Crystal  Symmetry  System  Theory  Remark  Result
orthorhombic In3GaSb3As  Amm2, orthorhombic  -  PET-OMAD-S (machine-learned potential)  without LO-TO splitting  highest zone-center phonon 198 cm-1
cubic Ti4C3N  Pm-3m, cubic  in the unit cell of Hf4C3N  PET-OMAD-S (machine-learned potential)  -  shear modulus (Hill average) 93.64 GPa; Young's modulus (Hill average) 219.8 GPa; elastic constant C11 188.9 GPa; elastic constant C12 74.08 GPa; elastic constant C44 130.0 GPa; Poisson's ratio (Hill average) 0.174
orthorhombic PdNiGe2  Pmn21, orthorhombic  -  PBEsol  -  density of states within about 0.2 eV of the Fermi level 0.269 states/eV per atom
rhombohedral ZrGeSi4N8  R3m, rhombohedral  under biaxial strain of +2% in the (11-20) plane  LAK  -  calculated smallest direct gap 1.901 eV
hexagonal InScO3  P63/mmc, hexagonal  -  PBE  doubtful  birefringence (extraordinary less ordinary index) -0.016
orthorhombic TaNbS5  Pmn21, orthorhombic  -  PBE  -  formation energy -0.72 eV/atom
tetragonal GaBP2  P-4m2, tetragonal  -  HSE06@PBE  -  calculated band gap 1.08 eV
orthorhombic Ni2CuAg  Amm2, orthorhombic  -  PBEsol  -  calculated band gap 0.00 eV